transition-state theory on rev-vdW-DF2//r2SCAN+rVV10 gives the etch step H2O2(g) → H2O (near the surface, with no covalent bond to it) + O (on a further Si and its neighbour Si), with the surface's Si-Si parted (the first reaction of H2O2 near the Si-Si dimer bond of (*Si)2(*SiH)SiH; biaxially strained by +2%) on (100) silicon with a 2×1 dimer reconstruction and every dimer atom singly H-terminated (A_cell = 1.23 nm²) (remark: r2SCAN+rVV10 missed its lab check on barriers; another bond may react more easily) a log10 of the forward rate per vacant site (s⁻¹) from the gas at a reactant partial pressure of 1 Torr and 25 °C of -3.0, a log10 of the forward rate per vacant site (s⁻¹) from the gas at a reactant partial pressure of 1 Torr and 250 °C of -0.8, a log10 of the forward rate per vacant site (s⁻¹) from the gas at a reactant partial pressure of 1 Torr and 600 °C of 0.7, a log₁₀[k(25 °C)/s⁻¹] for reaction from the adsorbed complex of 2.2, a log₁₀[k(250 °C)/s⁻¹] for reaction from the adsorbed complex of 6.2 and a log₁₀[k(600 °C)/s⁻¹] for reaction from the adsorbed complex of 8.4.
transition-state theory on r2SCAN+rVV10 predicts that the reaction O-AlMe2* + O3 → O-AlMe(CH2-OOOH)* (oxidant's insertion; following O-H* + AlMe3 → O-AlMe2* + CH4; the grafted Al is bonded to one O and one OH of the surface) on α-cristobalite SiO2(101) surface with a single-silanol density of 4.9 nm⁻² (in-plane supercell area 1.63 nm²) (remark: not checked against measurements; a lower path may exist; one determinant describes ozone poorly) has a log10 of the rate in s⁻¹ per unoccupied site for gas-phase reactant at 1 Torr crossing the barrier at 100 °C of 0.9, a log10 of the rate in s⁻¹ per unoccupied site for gas-phase reactant at 1 Torr crossing the barrier at 200 °C of 1.1, a log10 of the rate in s⁻¹ per unoccupied site for gas-phase reactant at 1 Torr crossing the barrier at 300 °C of 1.3, a log10 of the rate in s⁻¹ per unoccupied site for gas-phase reactant at 1 Torr crossing the barrier at 400 °C of 1.5, a lg(k/s⁻¹), adsorbed state → TS, at 100 °C of 5.6 and a lg(k/s⁻¹), adsorbed state → TS, at 200 °C of 6.9.
transition-state theory on ωB97M-V//r2SCAN+rVV10 gives the reaction Al(CH3)3(g) + H* → Al(CH3)2* + CH4(g) (exchange with a surface group; the two bonds swap partners) at a surface C atom at a step's edge on step-and-terrace 4H-SiC(0001) surface, H-covered, with a step height of one bilayer (in-plane supercell area 2.62 nm²) (remark: not checked against measurements) a log10 of the rate in s⁻¹ per unoccupied site for gas-phase reactant at 1 Torr crossing the barrier at 1100 °C of -4.9, a log10 of the rate in s⁻¹ per unoccupied site for gas-phase reactant at 1 Torr crossing the barrier at 1350 °C of -3.9, a log10 of the rate in s⁻¹ per unoccupied site for gas-phase reactant at 1 Torr crossing the barrier at 1600 °C of -3.2, a lg(k/s⁻¹), adsorbed state → TS, at 1100 °C of 5.1, a lg(k/s⁻¹), adsorbed state → TS, at 1350 °C of 6.3 and a lg(k/s⁻¹), adsorbed state → TS, at 1600 °C of 7.1.
transition-state theory on ωB97M-V//r2SCAN+rVV10 gives the reaction Si3H8(g) + H* → SiH3* + Si2H6(g) (exchange with a surface group; the molecule's Si atom gives one of its own H atoms to the leaving group, and takes the surface's) at a surface Si atom on H-passivated Si(001)-(2×1) with one Ge atom immediately below the reaction site (in-plane supercell area 2.36 nm²) (remark: not checked against measurements; a higher saddle may lie on the way; a lower path may exist) a log10 of the rate in s⁻¹ per unoccupied site for gas-phase reactant at 1 Torr crossing the barrier at 400 °C of -9.3, a log10 of the rate in s⁻¹ per unoccupied site for gas-phase reactant at 1 Torr crossing the barrier at 600 °C of -6.9, a log10 of the rate in s⁻¹ per unoccupied site for gas-phase reactant at 1 Torr crossing the barrier at 800 °C of -5.3, a log10 of the rate in s⁻¹ per unoccupied site for gas-phase reactant at 1 Torr crossing the barrier at 1000 °C of -4.2, a lg(k/s⁻¹), adsorbed state → TS, at 400 °C of -1.6 and a lg(k/s⁻¹), adsorbed state → TS, at 600 °C of 1.6.